Computed values

[r2SCAN+rVV10] initially bare RuAl(110), after adsorbing 16.0 H per nm², 1.00 nm² cell (remark: from a provisional projection; r2SCAN+rVV10's magnetism here may be an artefact): mean H-Ru ICOHP (added H bonded to 1 Al and 2 Ru) = -1.67 eV, mean H-Ru bond order ICOBI (added H bonded to 1 Al and 2 Ru) = 0.24, mean H-Al ICOHP (added H bonded to 1 Al and 2 Ru) = -2.39 eV, mean H-Al bond order ICOBI (added H bonded to 1 Al and 2 Ru) = 0.30